{"formula": "oxygen replacing one silicon atom 2.3 Å beneath the tetragonal MoSi2(110) surface terminated by molybdenum and silicon", "xc": "RPBE on rescaled rev-vdW-DF2 geometries", "remark": "the same calculation in rev-vdW-DF2 missed its lab check on pure metals", "formation energy of substitutional O on the Si site relative to H2O(g) − H2(g) and Si(s) [eV]": 3.81, "seg. energy (ref. like site at depth 4.5 Å, negative favors this site) [eV]": -0.25}
{"formula": "single Zn dopant replacing a host atom 4.3 Å under the Rh(111) surface", "xc": "BEEF-vdW on rescaled rev-vdW-DF2 geometries", "remark": "the same calculation in rev-vdW-DF2 missed its lab check on pure metals", "E_f(Zn_Rh) with respect to solid Zn and Rh [eV]": -0.33}
{"formula": "single Cu dopant replacing a host atom 1.5 Å under the W(100) surface", "xc": "r2SCAN+rVV10 on rescaled rev-vdW-DF2 geometries", "remark": "the same calculation in rev-vdW-DF2 missed its lab check on pure metals", "E_f(Cu_W) with respect to solid Cu and W [eV]": 1.56, "seg. energy (ref. like site at depth 4.6 Å, negative favors this site) [eV]": -0.21}
{"formula": "C in place of one Si atom 3.1 Å below the Ni-terminated δ-Ni2Si(100) surface", "case": "axes b < a < c", "xc": "r2SCAN+rVV10 on rescaled rev-vdW-DF2 geometries", "remark": "the same calculation in rev-vdW-DF2 missed its lab check on pure metals; the clean slab may be magnetic", "substitution energy of C for Si (C referenced to gas-phase CH4 minus 2 H2, Si to solid Si) [eV]": 4.57}
{"formula": "substitutional O on the Ta site 3.7 Å below the N-terminated ε-TaN(10-11) surface", "case": "relaxed O position: off-site", "xc": "rev-vdW-DF2", "remark": "this method missed its lab check on pure metals; metastable, as a structure with a displaced host atom lies over 1 eV lower", "formation energy of substitutional O on the Ta site relative to H2O(g) − H2(g) and Ta(s) [eV]": 3.78}
{"formula": "Al substituting for one Si atom at a depth of 4.1 Å in Si-terminated NbSi2(10-12)", "xc": "RPBE on rescaled rev-vdW-DF2 geometries", "remark": "the same calculation in rev-vdW-DF2 missed its lab check on pure metals", "E_f(Al_Si) with respect to solid Al and Si [eV]": 0.35}
{"formula": "one C atom replacing one Al atom 4.7 Å under the Al-terminated (001) face of theta-phase CuAl2", "case": "relaxed C position: off-site", "xc": "BEEF-vdW on rescaled rev-vdW-DF2 geometries", "remark": "the same calculation in rev-vdW-DF2 missed its lab check on pure metals", "substitution energy of C for Al (C referenced to gas-phase CH4 minus 2 H2, Al to solid Al) [eV]": 3.63}
{"formula": "Ta in place of one Al atom 4.2 Å below the Al/Ni-terminated NiAl(110) surface", "xc": "r2SCAN+rVV10 on rescaled rev-vdW-DF2 geometries", "remark": "the same calculation in rev-vdW-DF2 missed its lab check on pure metals", "E_f(Ta_Al) with respect to solid Ta and Al [eV]": 1.47}
{"formula": "single Mo dopant replacing a host atom 3.7 Å under the Cu(110) surface", "xc": "r2SCAN+rVV10 on rescaled rev-vdW-DF2 geometries", "remark": "the same calculation in rev-vdW-DF2 missed its lab check on pure metals", "E_f(Mo_Cu) with respect to solid Mo and Cu [eV]": 1.89}
{"formula": "CoSi2(111) slab with one Cl atom substituted at the Co site 0.7 Å below its Si-terminated surface", "xc": "BEEF-vdW on rescaled rev-vdW-DF2 geometries", "remark": "the same calculation in rev-vdW-DF2 missed its lab check on pure metals; the thin clean slab is slightly more stable with its upper planes slid; metastable, as the impurity lies over 1 eV lower away from the site", "substitution energy with Cl referenced to HCl(g) − ½ H2(g) and Co to ferromagnetic bulk Co [eV]": 3.02, "seg. energy (ref. like site at depth 3.8 Å, negative favors this site) [eV]": -1.04}
{"formula": "substitutional Sn atom in the topmost atomic layer of the stepped Ru(10-15) surface", "xc": "BEEF-vdW on rescaled rev-vdW-DF2 geometries", "remark": "the same calculation in rev-vdW-DF2 missed its lab check on pure metals", "substitutional energy of Sn at the Ru site (reference states: crystalline α-Sn and Ru) [eV]": -2.17, "seg. energy (ref. like site at depth 3.9 Å, negative favors this site) [eV]": -2.77}
{"formula": "C substituting for one Mo atom 4.0 Å beneath the stepped Mo(321) surface", "case": "relaxed C position: off-site", "xc": "r2SCAN+rVV10 on rescaled rev-vdW-DF2 geometries", "remark": "the same calculation in rev-vdW-DF2 missed its lab check on pure metals", "substitution energy of C for Mo (C referenced to gas-phase CH4 minus 2 H2, Mo to solid Mo) [eV]": 4.14}